Crystal & Symmetry & System & Theory & Result \\
\hline
tungsten(IV) sulfide (WS₂) & - & nanosheet, under an in-plane biaxial strain of +3% & HSE06 & electron affinity 4.17 eV \\
TiOH₂ & No. 123 & - & LDA & ρ 2.284 g/cm3; average nearest-neighbor distance 1.816 Å; lattice parameter along the a axis 3.629 Å; c 3.638 Å; ⟨d_NN⟩ (H site, 2-fold coordination) 1.814 Å \\
Zn3InScO6 & R3m & - & PBEsol & m_h* (harmonic average over directions) 1.379 m_e \\
Al2AsP & P-4m2 & -3% uniaxial strain along [001] & PBE0@PBE & calculated lowest direct bandgap 2.475 eV \\